SiH(NMe2)3 adsorbed on Si0.5Ge0.5(100), with OH on each dimer's Si and H on its Ge, on alternate sides of the row, coverage 0.82 per nm², intact | r²SCAN+rVV10 (remark: one random arrangement of the alloy) | d_min(H···N) for O-H···N hydrogen bonds donated by the surface: 1.75 Å | largest Δr(Si–N) upon adsorption: 0.025 Å | largest Δr(C–N) upon adsorption: 0.017 Å | largest Δr(Si–H) upon adsorption: 0.012 Å
HBr adsorbed on zinc-blende ZnS(110), with one H2S for each top Zn, a third of them split into SH and H, coverage 0.82 per nm², intact | r²SCAN+rVV10 (remark: at best metastable, as a reacted form is lower in r2SCAN+rVV10) | closest H···S hydrogen-bonding contact, adsorbate Br-H as donor: 1.98 Å | largest Δr(Br–H) upon adsorption: 0.091 Å